First-principles data

compound & space group & case & functional & remark & result \\
\hline
SrAuP & I-4m2 & (100) surface plane, 8.6 Å slab & r2SCAN+SOC & - & work function 3.25 eV \\
Co2IrPdSi2 & P-4m2 & - & HSE06 & - & DOS within ~0.4 eV of EF 0.391 states/eV per atom \\
Mg6GaO8 & Fm-3m & neutral Mg vacancy, 30-atom supercell & HSE06 & - & DOS within ~0.4 eV of EF 0.505 states/eV per atom \\
Cd3Zn4S7 & Cm & neutral Cd vacancy (site 1 of 3), 28-atom supercell, referenced to the pure elements & PET-OMat-S (machine-learned potential) & - & E_form 3.79 eV \\
ScIn3GaN5 & R3m & - & r2SCAN+rVV10 & - & CBM effective mass 0.13 m₀ \\
La2Rh4InSn3 & P-4m2 & neutral In-on-Sn antisite (4-fold site), 30-atom cell & HSE12 & - & DOS within ~0.4 eV of EF 0.512 states/eV per atom \\
Hf2TaIr & P4/mmm & - & r²SCAN & - & DOS within ~0.2 eV of EF 0.765 states/eV per atom; avg. Fermi velocity vF 4.095 10⁵ m/s \\
Zr2VN2 & C2/m & (110) surface plane, 12.3 Å slab & LDA & doubtful: it includes the strain energy of another functional's geometry & surface energy per unit area 3.14 J/m^2 \\
MnPbTeO6 & P312 & (11-20) surface plane, 7.7 Å slab & r2SCAN+rVV10 & not the ground state & calculated VBM–CBM gap 1.46 eV \\
Y2PdSe & R-3m & - & SevenNet-l3i5 (machine-learned potential) & - & atomic volume 25.4 Å³/atom \\
ScHfMo4 & F-43m & Ta at the Mo position, 1 in every 16 substituted & r2SCAN+SOC & - & DOS within ~0.4 eV of EF 0.843 states/eV per atom \\
GaAl3N3Sb & - & neutral Sb vacancy in a sheet, 32-atom supercell & LDA & doubtful & DOS within ~0.4 eV of EF 0.159 states/eV per atom \\